Simulation summary

PBEsol+DMFT at 600 K with U = 8.9 eV predicts that rhombohedral LaNiO3 (R-3c) (u: 8.9, double counting: following, kelvin: 600) has a share of the density of states projected onto magnetic ions at the poorer gap edge in dynamical mean-field theory (0 if there is no gap or a wide band sets it) of 0.0 %. PBEsol+DMFT at 600 K with a fixed double counting gives monoclinic CoNi5Cu (Cm) (double counting: fixed, kelvin: 600) a share of the density of states projected onto magnetic ions at the poorer gap edge in dynamical mean-field theory (0 if there is no gap or a wide band sets it) of 0.0 %. PBEsol+DMFT at 600 K with a fixed double counting gives rhombohedral YCo3H2 (R-3m) a share of the density of states projected onto magnetic ions at the poorer gap edge in dynamical mean-field theory (0 if there is no gap or a wide band sets it) of 0.0 % and a mean persistent Co moment (DMFT) of 0.5 Bohr magnetons. PBEsol+DMFT at 600 K predicts that rhombohedral CrF3 (R-3c) (double counting: following, kelvin: 600) has a share of the density of states projected onto magnetic ions at the poorer gap edge in dynamical mean-field theory (0 if there is no gap or a wide band sets it) of 88 % and a mean persistent Cr moment (DMFT) of 2.9 Bohr magnetons.